Simulation summary

Si: silicon with 1 P added and 3 Si removed, in charge state −1, structure 76063c | PBEsol | energy relative to the starting structure: -0.61 eV